First-principles data

Crystal	Symmetry	Theory	Result
CoPdB<sub>2</sub>	Amm2, #38	r2SCAN	formation energy -0.03 eV/atom
Ca<sub>2</sub>H<sub>2</sub>BrI	P4mm, #99	LDA	volume 19.6 A^3/atom